First-principles data

With DFT-r2SCAN, we obtain for crystalline Mo3TaC4 on amorphous HfO2 with 2 O/nm² between them (remark: a learned potential made the glass) a Φ$_m$ of the separated electrode of 5.203 eV and a rigid work of separation of 3.052 J/m².
Calculations on an AlGaN$_2$(010)/TiN(100) stack with r²SCAN+rVV10 (remark: this method missed its lab check) yield an out-of-plane static dielectric constant of the film of 8.78.
With DFT-r2SCAN, we obtain for amorphous Hf0.7Zn0.3O1.7 on 4H-SiC (remark: a learned potential made the glass) a gate insulator density ρ$_{ins}$ of 8.303 g/cm^3 and a gate dielectric optical permittivity ε$_{opt}$ of 4.085.
With r²SCAN+rVV10, we obtain for SnO$_2$(110) (rutile structure) with a Pt$_3$Sn(111) overlayer (remark: this method failed a lab check: a work of adhesion's change between two substrates) an interfacial cleavage energy of 1.39 J/m², a work of adhesion W$_{ad}$ (at most 2γ_metal) of 1.39 J/m² and a wetting angle of 101 degrees.
Calculations on N substituting for Ge or Si at the CoSi$_2$(001)/Si$_{0.5}$Ge$_{0.5}$(001) interface (1.62 × 10¹⁴ atoms per square centimeter) with DFT-r2SCAN (remark: another sort of site lies lower; the contact is strongly strained; an idealized interface; this method failed its lab check) yield a segregation energy E$_{seg}$ from the Si$_{0.5}$Ge$_{0.5}$ interior of -2.74 eV, a segregation energy E$_{seg}$ from the CoSi$_2$ interior of -4.19 eV and a dopant energy in bulk CoSi$_2$ relative to bulk Si$_{0.5}$Ge$_{0.5}$ of 1.45 eV.
Calculations on LaOBr(001) (matlockite structure) with a Mo(110) overlayer with r²SCAN+rVV10 yield a separation between the metal and substrate slabs of 2.41 angstrom.
Calculations on an InGaSb$_2$(112) [zincblende (110)]/cubic HfO$_2$(110) stack with r²SCAN+rVV10 yield a work of separation (WoS) of 0.92 J/m², a minimum interfacial distance of 1.84 angstrom and an interfacial dipole of 1.71 eV.
Calculations on a tetragonal ZrO$_2$(101)/single-layer MoS$_2$ stack with r²SCAN+rVV10 (remark: this method missed its lab check) yield an out-of-plane electronic dielectric constant of the film of 5.11.
Calculations on a Re(0001) contact to ZnWO$_4$(010) with r²SCAN+rVV10 with HSE06 band edges (remark: this method failed a lab check: a barrier's change between two metals on one substrate) yield a Schottky barrier to the conduction band of 0.39 eV and a Schottky barrier to the valence band of 3.95 eV.
With DFT-HSE06, we obtain for CuInSe2 (I-42d) a calculated band-gap energy with spin-orbit effects included of 0.74 eV. Experiment gives CuInSe2 (I-42d) a band gap of 1.03 eV.
Calculations on cubic HfO$_2$(110) on top of Ca$_2$SiO$_4$(010) with r²SCAN+rVV10 with HSE06 band edges yield a ΔE$_v$ (film relative to the substrate) of 0.63 eV and a ΔE$_c$ (film relative to the substrate) of 0.13 eV.
With dielectric-dependent PBE0, we obtain for the a-Al$_{0.9}$Ti$_{0.1}$O$_{1.13}$N$_{0.28}$/GaN insulator-semiconductor interface (remark: a learned potential made the glass) a calculated band-gap energy of the gate insulator of 5.759 eV.
With r²SCAN+rVV10, we obtain for R-3m PtCoO2(01-12) on I-42d AgGaTe2(101) (remark: this method failed a lab check: work of separation) a work of separation (WoS) of 0.98 J/m².
Calculations on a Nb$_2$GaC(0001)/ZnO(10$\bar{1}$0) stack with r²SCAN+rVV10 (remark: this method failed a lab check: work of separation) yield a work of separation (WoS) of 3.19 J/m².
Calculations on P-4m2 Ga2AsP(100) [zincblende (110)] on I-42d CuGaSe2(110) with r²SCAN+rVV10 with HSE06 band edges (remark: not checked against measurements) yield a ΔE$_v$ (film relative to the substrate) of 0.16 eV and a ΔE$_c$ (film relative to the substrate) of 0.55 eV.
With r²SCAN+rVV10, we obtain for P-3m1 Ta2C(01-11) on R-3m PtCoO2(01-12) a work of separation (WoS) of 3.18 J/m², a minimum interfacial distance of 2.00 angstrom and a contact potential difference Φ(film) − Φ(substrate) of -0.44 eV.